First-principles data

clean (110) surface of tungsten, reaction Mo(CO)6 → Mo(CO)5* + CO* at a full inhibitor layer of trimethoxy(propyl)silane (bound by Si(nPr)(OMe)3 → SiC5H13O2* + CH2O* + ½ H2; 2.0 per nm²), less one molecule per cell,, A = 1.48 nm², P = 10 Pa
functional: transition-state theory on optB88-vdW//r2SCAN+rVV10
remark: not checked against measurements; from a constrained structure, not a true saddle; the reference layer relaxed to a lower form; with estimated vibrations
log10 of the net rate per site in s⁻¹, ignoring competing reactions (150 °C): 4.2
log10 of the net rate per site in s⁻¹, ignoring competing reactions (250 °C): 4.2
log10 of the net rate per site in s⁻¹, ignoring competing reactions (350 °C): 4.1

amorphous Si$_{3}$N$_{4}$ with 4.3 NH$_{2}$ and 4.3 NH per 100 Å² of surface, reaction CH3O3S* + H2 → MeSO3H + H* at a full inhibitor layer of methanesulfonic acid (bound by MeSO3H + NH2* → CH3SO3* + NH3; 3.4 per nm²), A = 1.16 nm², P = 10 Pa
functional: transition-state theory on ωB97M-V//r2SCAN+rVV10
remark: r2SCAN+rVV10 missed its lab check on layers' densities and losses; its edge-sharing tetrahedra may be unusually reactive; one patch of a glass that a learned potential made; the loss may only thin the layer; the slab has a lower form
log10 of the net rate per site in s⁻¹, ignoring competing reactions (150 °C): -25.2
log10 of the net rate per site in s⁻¹, ignoring competing reactions (250 °C): -20.0
log10 of the net rate per site in s⁻¹, ignoring competing reactions (350 °C): -16.5
log10 of the net rate per site in s⁻¹, ignoring competing reactions (450 °C): -13.9